First-principles data

## NaCl-type RuH, (110) surface, 9.8-Å-thick slab
LDA results
remark: doubtful: it includes the strain energy of another functional's geometry
specific surface energy: 2.9 J/m^2

## InGa₅As₄Sb₂ (space group P3m1), Ge_Ga defect (site 5 of 5), 1/15 substitution
LDA results
theoretical energy separation between the highest filled and lowest empty states: 0.000 eV

## La2NiRuO6 (space group P21/c), (010) surface, 11.3 Å film
r2SCAN+rVV10 results
E_vac − E_VBM: 4.5 eV

## Be₄FeSi (space group F4̄3m), Mn_Fe defect, 1/8 substitution
PBEsol results
theoretical largest energy gap near the Fermi level: 0.701 eV
theoretical energy separation between the highest filled and lowest empty states: 0.000 eV